Formula; System; Functional; Remark; Result
(0001) face of β-Si₃N₄ carrying 6.0 NH₂ and 6.0 NH groups per nm², with 2.7 HCl per nm² added; one impact of a neutral 50 eV Ar atom, incident along the normal, on a line that passes 1.67 Å from Cl 1.9 Å above the top and 1.51 Å from H 0.5 Å above the top, slab at 0 K; r2SCAN+rVV10 on r2SCAN geometries; "not checked against measurements; a longer run might end differently; one trajectory, not a mean"; energy of the relaxed slab containing the Ar, plus the ejecta at rest, minus that of the untouched slab and the free projectile 11.97 eV
surface obtained by adding 13.5 F atoms per nm² to pristine Si(100) with tilted dimers in p(2×2) order; one impact of a neutral 35 eV Ar atom, incident along the normal, on a line that passes 0.72 Å from F 1.0 Å above the top and 1.81 Å from Si 0.2 Å below the top, slab at 0 K; RPBE on r2SCAN geometries; "not checked against measurements; one trajectory, not a mean"; total-energy difference, final state (relaxed slab, departed species at rest) minus initial state (undisturbed slab, free projectile) 4.59 eV
MoS₂ monolayer; one impact of a neutral 25 eV Ar atom, incident along the normal, aimed at a point 0.1 Å from the highest atom, which is S, on a line that passes 0.10 Å from S at the top and 1.73 Å from Mo 1.6 Å below the top, slab at 0 K; r2SCAN+rVV10 on r2SCAN geometries; "not checked against measurements; one trajectory, not a mean"; total-energy difference, final state (relaxed slab, departed species at rest) minus initial state (undisturbed slab, free projectile) 6.04 eV
α-cristobalite SiO2(101) with 4.9 Cl per nm²; one impact of a neutral 25 eV Ar atom, incident along the normal, aimed at a point 0.1 Å from the highest Si atom, on a line that passes 0.79 Å from Cl 1.9 Å above the top and 0.10 Å from Si at the top, slab at 0 K; RPBE on r2SCAN geometries; "not checked against measurements; one trajectory, not a mean"; total-energy difference, final state (relaxed slab, departed species at rest) minus initial state (undisturbed slab, free projectile) 5.28 eV